Calculated properties

Rh(CH3CH(CH2)CH3) surface species on RhAl(110) whose outermost layer consists of Al and Rh atoms | rev-vdW-DF2 | shortest bond from adsorbate Rh to surface Al: 2.37 Å | shortest bond from adsorbate Rh to surface Rh: 2.62 Å | longest Rh-C bond length within the adsorbate: 2.35 Å | longest C-C bond length within the adsorbate: 1.53 Å | Rh-H bond length within the adsorbate: 1.80 Å | C-H bond length within the adsorbate: 1.23 Å